formula	system	theory	remark	result
Si-substituted InN (P63mc, In-site dopant fraction 1.39%, dopant density 4.5×10²⁰ cm⁻³)	periodic array of neutral dopants, at the undoped r2SCAN lattice	DFT (r2SCAN)	not checked against measurements	SOC-induced change in EF − E_CBM (undoped host, rigid-band approximation, same electron concentration) -0.003 eV
F-43m InAs containing 5.6×10²⁰ cm⁻³ of Ca_In defects (3.12% of In sites)	periodic array of neutral dopants, at the undoped r2SCAN+rVV10 lattice	DFT (r2SCAN)	not checked against measurements	SOC-induced change in E_VBM − EF (undoped host, rigid-band approximation, same hole concentration) 0.095 eV